Computed values

| Crystal | Method | Remark | Formation energy w.r.t. CH4(g) + H2(g) [eV] |
|---|---|---|---|
| CH3CH2CH2CH adsorbed on the Al/Sc-terminated Al3Sc(111) surface | RPBE//rev-vdW-DF2 | the same calculation in rev-vdW-DF2 missed its lab check | 3.38 |